Calculated properties

WGeC2 (P3m1); PET-OMat-S (machine-learned potential) (remark: without LO-TO splitting); highest Γ-point phonon frequency: 635 cm⁻¹